Computed values

We ran PBEsol ΔSCF on r2SCAN+rVV10 geometries on a surface Ru atom (bonded to 9 Ru, and to Cl and Hf of the adsorbate; level with the adsorbate-free surface's top heavy atom) beside reacted HfCp2Cl2 (split into C10H10ClHf (on Ru) and Cl (on Ru)) on bare Ru(0001) (coverage 0.99 per nm²) (remark: its lab check passed, but had no case like this; other products may be lower) and found that its core-level Ru 3d5/2 binding energy (from the Fermi level, calibrated to one measured line) is 279.79 eV and its core-level Ru 3d5/2 binding-energy shift (relative to the substrate's own line) is -0.21 eV.